Calculated properties

Task: estimate the r2SCAN result for monoclinic IrLa2SrO6 (space group P21/c).
Answer: energy of formation -2.70 eV/atom